Calculations on Cu2SnGeO6 (space group Pmm2) with rVV10 (remark: not the ground state; doubtful: the cell and its end members may not have kept one structure) yield an energy of mixing from CuGeO3 and CuSnO3 in the Pmma structure of 31.22 meV/atom.